{"compound": "K4IrS4", "space_group": "C2/m", "method": "r²SCAN", "remark": "not the ground state", "lowest zone-centre optic mode frequency (negative when imaginary) [cm⁻¹]": 64.18}
{"compound": "CdBa2S3", "space_group": "P-3m1, #164", "method": "SevenNet-0 (machine-learned potential)", "lowest zone-centre optic mode frequency (negative when imaginary) [cm⁻¹]": 24.06}
{"compound": "Al3N2As", "space_group": "I-4m2", "system": "+1.5% biaxial strain in the (001) plane, other dimensions held", "method": "PBEsol", "lowest zone-centre optic mode frequency (negative when imaginary) [cm⁻¹]": 134.2}
{"compound": "Ga4InIrDy", "space_group": "P4/mmm, #123", "method": "SevenNet-l3i5 (machine-learned potential)", "lowest zone-centre optic mode frequency (negative when imaginary) [cm⁻¹]": 52.44}
{"compound": "AlNi2V", "space_group": "P4/mmm, #123", "system": "+2% biaxial strain in the (001) plane", "method": "vdW-DF-cx", "lowest zone-centre optic mode frequency (negative when imaginary) [cm⁻¹]": 167.5}
{"compound": "Al4FeSc2Si2", "space_group": "I4/mmm, #139", "method": "HSEsol", "lowest zone-centre optic mode frequency (negative when imaginary) [cm⁻¹]": 123.3}
{"compound": "C3Br3N3", "space_group": "C2/c, #15", "method": "rVV10", "lowest zone-centre optic mode frequency (negative when imaginary) [cm⁻¹]": 13.73}
{"compound": "CaCd2SSe2", "space_group": "Imm2", "method": "PET-OMat-S (machine-learned potential)", "lowest zone-centre optic mode frequency (negative when imaginary) [cm⁻¹]": 39.94}
{"compound": "GaCu2Sr2Ge3", "space_group": "Amm2, #38", "method": "PET-OMAD-S (machine-learned potential)", "lowest zone-centre optic mode frequency (negative when imaginary) [cm⁻¹]": 47.76}
{"compound": "AuAgNa2Se2", "space_group": "P-6m2, #187", "method": "PBEsol", "lowest zone-centre optic mode frequency (negative when imaginary) [cm⁻¹]": 32.47}
{"compound": "NaH6PO6", "space_group": "P212121, #19", "method": "PBEsol", "lowest zone-centre optic mode frequency (negative when imaginary) [cm⁻¹]": 61.76, "mean clamped-ion dielectric constant": 2.270, "long-wavelength refractive index n_∞ averaged over polarisation directions": 1.507, "experiment": "refractive index 1.4629 (single value)"}
{"compound": "AlRu4Nb", "space_group": "F-43m, #216", "method": "HSE06", "lowest zone-centre optic mode frequency (negative when imaginary) [cm⁻¹]": -107.8}